Simulation summary

Within DFT-r2SCAN, BiGaGe10O24 (Cmm2) is found to have a formation energy of -1.72 eV/atom.

Within r2SCAN+rVV10, Sc6GaBi (P4/mmm) is found to have a formation energy of -0.40 eV/atom.

Within r2SCAN+rVV10 with HSE06 band edges, a film of MgCl2(0001) on GaP(110) is found to have a valence offset (film less substrate) of -3.26 eV and a conduction offset (film less substrate) of 1.53 eV.

TiTa3C2 (P2_1/c) (partner: sapphire(0001)) was studied in DFT-r2SCAN, where its work of adhesion to sapphire(0001) by r2SCAN equals 2.47 J/m², its wetting ratio with sapphire(0001) by r2SCAN equals 0.36 and its energy of the interface with sapphire(0001) by r2SCAN equals 2.85 J/m².

P-31m Li2ZrF6(20-21) on Pnna GeAsSe(001) was studied in r2SCAN+rVV10 with HSE06 band edges, where its valence offset (film less substrate) equals -5.67 eV and its conduction offset (film less substrate) equals 1.04 eV.

P63mc BeO(10-10) on Pnma BaCO3(100) was studied in r2SCAN+rVV10 with HSE06 band edges, where its valence offset (film less substrate) equals -1.04 eV and its conduction offset (film less substrate) equals 2.29 eV.

Within r2SCAN+rVV10, rhombohedral BaTiO3(11-20) with a KZnF3(110) overlayer is found to have a work of separation of 2.21 J/m², a shortest distance across of 1.95 Å and an interface dipole of 0.626 eV.

Within LDA against the same mixture relaxed again, Mg2HfN2 (P-3m1) (compare: mixture) is found to have an energy in LDA above the mixture of its competing phases of 80 meV per atom.